DFT results

Compound, Symmetry, Theory, Remark, Enthalpy of mixing ΔH_mix from the I-43m end members K3WS4 and Rb3WS4 [meV/atom]
Rb2KWS4, I-42m, PET-MAD-S 1.6 (machine-learned potential), doubtful: the cell and its end members may not have kept one structure, 1.249